{"formula": "a free-standing (101) film of 6 cation layers cut from tetragonal (P42/nmc) Hf0.5Zr0.5O2", "case": "indexed on a 3.6 × 3.6 × 5.2 Å cell, Hf and Zr in alternate planes, bare, doped with 2 Y for Hf and 1 O vacancy per 45 Å² cell, dopants in the second cation layer", "xc": "one-shot HSE06 on r2SCAN+rVV10 orbitals and geometries", "remark": "not checked against measurements", "solution energy (taking up bixbyite Y2O3 and giving off monoclinic HfO2) [eV per Y]": -0.744}
{"formula": "free-standing (100) slab of polar orthorhombic (Pca21) HfO2 with 6 cation layers", "case": "polar axis along c, 1×2 supercell, clean surfaces, 2 Y substituting for Hf in the second cation layer, 1 O vacancy, both per 51 Å² supercell", "xc": "PBEsol on r2SCAN+rVV10 geometries", "remark": "not checked against measurements", "solution energy (taking up bixbyite Y2O3 and giving off monoclinic HfO2) [eV per Y]": 0.449, "change on doping in the vacuum-level step (face near the dopants minus far face) [eV]": -0.49}